Calculated properties

compound & space group & theory & density of states within about 0.2 eV of the Fermi level [states/eV per atom] & mean Fermi velocity [10⁵ m/s] \\
\hline
Ta2Cu & P4/mmm & LDA (VWN) & 0.646 & 4.438 \\